Calculated properties

reaction Si2H6* + I* → SiH3SiH2* + HI* on Si-terminated NbSi2(10-12) by harmonic transition-state theory on rev-vdW-DF2 (remark: this method missed its lab check on barriers; only an estimate, as no saddle converged) → log10(k_f/s⁻¹) at 200 °C, per site at unit coverages -0.3, log10(k_f/s⁻¹) at 300 °C, per site at unit coverages 2.1, log10(k_f/s⁻¹) at 400 °C, per site at unit coverages 3.8, log10 of the reverse rate constant in s⁻¹ at 300 °C, per site at unit coverages 8.7
HfF4(100) surface, top Hf atom (originally bonded to 6 F) carrying 4 acac (the surface has 4 F fewer), 1.52 nm² surface cell by r²SCAN+rVV10 (remark: a state may be metastable; crowded by its periodic images) → Bader charge on Hf 2.83 e, net Bader charge of all ligands -2.42 e, outward movement of the Hf atom 1.68 Å, minimum Hf-surface bond length 2.15 Å, number of unbroken bonds between the Hf atom and the surface 2
reaction cyclo[CCCHCHCH]* → CCHCHCHC* on Si/Ti-terminated C54-TiSi2(131) (axes a < b < c) by harmonic transition-state theory on rev-vdW-DF2 (remark: this method missed its lab check on barriers) → decadic logarithm of the forward rate coefficient in s⁻¹ at 200 °C -2.8, decadic logarithm of the forward rate coefficient in s⁻¹ at 300 °C 0.1, decadic logarithm of the forward rate coefficient in s⁻¹ at 400 °C 2.1, log10 k_b(300 °C) in s⁻¹, backward reaction 3.8
amorphous HfO2 with 6.7×10¹⁴ OH/cm², reaction O-[C5H13O2Si]* + Hf(OtBu)4 → O-Hf(OtBu)3* + [C5H13O2Si]OtBu* (Hf(OtBu)4 = tetrakis(tert-butoxo)hafnium) at a full inhibitor layer of trimethoxy(propyl)silane (bound by Si(nPr)(OMe)3 + H* → SiC5H13O2* + CH4O; 2.5 per nm²), less one molecule per cell,, cell footprint 1.19 nm², gas pressure set to 10 Pa by transition-state theory on optB88-vdW//r²SCAN+rVV10 (remark: not checked against measurements; an unconfirmed saddle; crowded by its periodic images; one patch of a glass that a learned potential made; with estimated vibrations) → decadic logarithm of the rate coefficient in s⁻¹ for reaction out of the adsorbed state at 250 °C -10.4
bare copper(111), reaction [C6H13S]* + HfCl4 → Cl* + [C6H13S]HfCl3 at a full inhibitor layer of hexanethiol (bound by HexSH → C6H13S* + ½ H2; 6.1 per nm²), cell footprint 1.48 nm², gas pressure set to 10 Pa by transition-state theory on optB88-vdW//r²SCAN+rVV10 (remark: not checked against measurements; from a constrained structure, not a true saddle; with estimated vibrations) → decadic logarithm of the rate coefficient in s⁻¹ for reaction out of the adsorbed state at 250 °C -23.3
ZnO(10-10) (wurtzite, P6_3mc, bare surface), reaction Zn(OCH3)* + CH3OH(g) → Zn(OCH3)2* + H* (on O) at a top Zn atom (originally bonded to 3 O), 1.34 nm² surface cell by rev-vdW-DF2//r²SCAN+rVV10 (remark: not checked against measurements; a state may be metastable) → reaction energy of the ligand uptake step -1.36 eV
gaseous BMe(AsH3), name: (arsine)(methyl)boron by ωB97M-V//ωB97X-D3(BJ) (remark: a ground state's spin is unsure) → energy of the optimised cation relative to the vertically ionised molecule -1.36 eV
amorphous InGaZnO_x (In/Ga/Zn molar ratio 3/1/2), In atom (bonded to 4 O at 1.99 to 2.17 Å), quenched structure 4, no defects by r²SCAN with semicore states (remark: such values missed their lab check, which had only other elements; a learned potential made the glass) → ¹¹⁵In quadrupolar coupling constant C_Q -385 MHz
hydroxylated anatase TiO2(001) (4.7 terminal OH nm⁻²) after exchange of 1.6 OH nm⁻² for Cl, 1.28 nm² surface cell by r²SCAN+rVV10 → broken back-bond count per simulation cell 0.0
gas-phase dissociative ionization e⁻ + Hf(OMe)4(CO) → Hf(OMe)3(CO) + OCH3⁺ (rearranged) + 2 e⁻ by r²SCAN-D4//ωB97X-D3(BJ) (remark: not checked against measurements) → E_th (thermochemical, 0 K) 11.47 eV
Be in place of Al at the 180° domain wall on (10-10) in wurtzite AlN, the zigzag inversion boundary IDB*, charge -1, one defect per 185 Å² of wall, wall moving held flat by r²SCAN+rVV10 (remark: not checked against measurements; uncorrected for its images' field, which can attract the wall) → domain-wall step barrier through the defect, easier direction 5.440 eV, energy barrier for the domain wall to step through the defect in the harder direction 5.637 eV, overall migration barrier of the domain wall past the defect in the easier direction 6.195 eV, overall migration barrier of the domain wall past the defect in the harder direction 6.195 eV
e + TiOF2 → F + TiOF+ + 2e (dissociative ionization, gas phase) by PBE0-D3(BJ)//ωB97X-D3(BJ) (remark: not checked against measurements) → E_th (thermochemical, 0 K) 14.08 eV
e + BiF3 → F + BiF2+ + 2e (dissociative ionization, gas phase) by PBE0-D3(BJ)//ωB97X-D3(BJ) (remark: not checked against measurements) → E_th (thermochemical, 0 K) 13.04 eV
otherwise H-covered Ge(001)-2×1, reaction GeH4(g) → GeH3* + H* (dissociative adsorption) at the two atoms of one dimer (bare Ge and bare Ge), 2.56 nm² cell by transition-state theory on rev-vdW-DF2//r²SCAN+rVV10 (remark: r2SCAN+rVV10 missed its lab check on barriers) → log10 of the rate in s⁻¹ per unoccupied site for gas-phase reactant at 1 Torr crossing the barrier at 300 °C -0.3, log10 of the rate in s⁻¹ per unoccupied site for gas-phase reactant at 1 Torr crossing the barrier at 400 °C 0.2, log10 of the rate in s⁻¹ per unoccupied site for gas-phase reactant at 1 Torr crossing the barrier at 500 °C 0.6, base-10 logarithm of the rate constant (s⁻¹) at 300 °C, with the adsorbed state as the initial state 6.9, base-10 logarithm of the rate constant (s⁻¹) at 400 °C, with the adsorbed state as the initial state 7.7, base-10 logarithm of the rate constant (s⁻¹) at 500 °C, with the adsorbed state as the initial state 8.3
GaN, Mo atom occupying a Ga lattice site by HSE → PL band width W(300 K) for electron capture by the +2 state 0.56 eV
non-crystalline InGaZnO4 formed by cooling at 270 kelvin per picosecond, 13 non-hydroxyl O atoms (those within 4 Å of the defect) at interstitial H (charge -1; as a hydroxyl; nearest metals Zn at 2.4 Å, Ga at 2.4 Å, Ga at 2.8 Å, Ga at 3.4 Å and Ga at 3.6 Å) by r²SCAN (remark: not checked against measurements; a learned potential made the glass; metals trap two of the electrons, and in HSE06 such forms are almost never as stable as charge +1; includes a lasting rearrangement of the glass; without the cell's charged background, about 0.2 eV higher per unit of positive charge) → mean O 1s binding energy shift in the initial-state approximation, relative to the same atoms without the defect -0.12 eV